Computed values

an O vacancy with added 2 F near the interface of amorphous HfO2 on amorphous InGa3Zn2O8, 2.0 Å into the amorphous HfO2 from interface 1 by HSE (remark: one site in one model) → net magnetic moment (spin only) in charge state +1 1 μ_B, Hirshfeld spin population of the most spin-polarized atom, O, charge state +1 0.49 μ_B
Zn on Al's site near the interface of amorphous Al2O3 on amorphous InGaZn4O7, 2.1 Å into the amorphous Al2O3 from interface 1, at a site bonded to 4 O by HSE (remark: one site in one model) → net magnetic moment (spin only) in charge state -1 0.00 μ_B, minimum bond length at the Zn atom (Zn–O bond), charge state -1 1.918 Å, IAO charge of the Zn atom, charge state -1 1.54 e